Computed values

Within r²SCAN on r²SCAN+rVV10 geometries, a surface Si atom (bonded to 3 Si, and to O of the adsorbate; 0.4 Å below the adsorbate-free surface's top heavy atom) beside intact adsorbed Cr(CO)6 on bare Si(100) p(2×2) surface with tilted dimers (at a coverage of 0.85/nm²) is found to have a Bader charge of Si (ground state) of 0.12 e.

A surface Si atom (bonded to 3 N and Cl; 1.8 Å below the surface's top heavy atom; one of 9 alike) of β-Si3N4(0001) with 6.0 Cl and 6.0 NH per nm² was studied in r²SCAN on r²SCAN+rVV10 geometries, where its Bader charge of Si (ground state) equals 3.05 e and its Bader charge of Si (with the core hole, counting its charge) equals 2.93 e.